Calculated properties

Task: estimate the PET-MAD-S 1.6 (machine-learned potential) result for a neutral La vacancy in LaRhGe2 in Cmcm (32-atom cell, from the pure elements).
Answer: formation energy E_f 4.25 eV

Task: estimate the HSE result for Bi at the Y position in rhombohedral Y3ScO6 in #148 (1 of 12 replaced).
Answer: lattice parameter a 9.452 Å, cell parameter along the c axis 10.97 Å, avg. dopant–NN distance (6 neighbors) 2.363 Å and volumetric strain based on volume per atom 0.888 %

Q: What does r2SCAN+D3(BJ) give for a sheet of Mo5Se9Te in Cm (1 layer) (remark: doubtful)?
A: The CBM depth below vacuum is 4.05 eV.

Task: estimate the GGA-PBEsol result for monoclinic W4Mo2C3 in #8.
Answer: near-Fermi-level density of states (DOS, window half-width ≈ 0.2 eV) 0.588 states/eV per atom, G_Hill 172.5 GPa, E_VRH 443.6 GPa, ν_H 0.286, longitudinal sound velocity v_l (polycrystalline) 6.306 km/s and polycrystalline transverse sound velocity 3.454 km/s